Calculated properties

crystal  symmetry  theory  density of states at the Fermi level [per eV per atom]
Ti6Pt7Al16  Fm-3m  DFT-r2SCAN  0.32
ZrAu2Zn2  Cmcm, #63  DFT-r2SCAN  0.30